{"compound": "cubic zirconium nitride", "experiment": "bulk modulus = 248 GPa", "method": "SCAN", "bulk elastic modulus [GPa]": 266}
{"compound": "Sc2O2Te", "space_group": "I4/mmm", "method": "MACE-MPA-0 (machine-learned potential)", "mean atomic volume [Å³ per atom]": 16.3}
{"compound": "LiBaGaF6", "space_group": "P312", "method": "DFT (PBE)", "density [g/cm³]": 3.967, "average nearest-neighbor distance ⟨d_NN⟩ [Å]": 2.026}
{"compound": "PbCdSSe", "space_group": "R3m", "system": "(11-20) biaxial strain, ε = +2%", "method": "AM05", "calculated minimum direct band gap [eV]": 1.032}